Simulation summary

Crystal & Symmetry & Method & Energy width ΔE of the hyperbolic window [eV] & Mean imaginary part of the interband dielectric function from 800 to 2500 nm \\
\hline
ZrScS$_2$ & R3m & r2SCAN & 0.00 & 30 \\
Zn$_4$RhNi$_2$ & I4/mmm & r2SCAN & 0.00 & 32 \\
Al$_7$Pd$_4$La$_3$ & C2/m & r2SCAN & 0.00 & 47 \\
Y3Mg3RhPd2 & P-62m & r2SCAN & 0.00 & 42 \\
Ir2Cu2Zn3 & P-1 & r2SCAN & 0.00 & 43 \\
Pt$_2$Ca$_3$Ba$_2$ & C2/m & r2SCAN & 0.00 & 29 \\
Ba2Pd3AgGe4 & P-4m2 & r2SCAN & 0.00 & 35 \\
Cu$_2$YLa & Amm2 & r2SCAN & 0.00 & 45 \\
BaRh3Zn2 & P6/mmm & r2SCAN & 0.00 & 50 \\
Ga$_4$Pd$_3$MgLa$_2$ & P$\bar{4}$m2 & r2SCAN & 0.00 & 39 \\
InPd$_5$Sc$_3$ & P6$_3$/mcm & r2SCAN & 0.00 & 42 \\
Ga$_2$Cu$_3$La & P6$_3$/mmc & r2SCAN & 0.00 & 33 \\
AuTm$_2$ & Pnma & r2SCAN & 0.00 & 27 \\
Al$_6$Ga$_2$Zr & C2/m & r2SCAN & 0.00 & 69 \\
Y2ScMg3 & P4/mmm & r2SCAN & 0.00 & 21 \\
CoSn-type PbRh & - & r2SCAN & 0.69 & 21 \\